r2SCAN+rVV10 gives single Ag atom on freestanding 1T-HfS2 monolayer with two S vacancies at nearest sites on opposite faces (saddle-point geometry for through-sheet diffusion) (remark: the spin state depends on the k-mesh) a Hirshfeld moment on Ag of 0.01 Bohr magnetons and a total magnetic moment of 1 Bohr magnetons.
r2SCAN+rVV10 gives one Ag atom on free-standing pristine monolayer 1H-MoS2, at 4% biaxial tension (where it lands) (remark: the spin state depends on the k-mesh) a Hirshfeld moment on Ag of 0.00 Bohr magnetons and a total magnetic moment of 1 Bohr magnetons.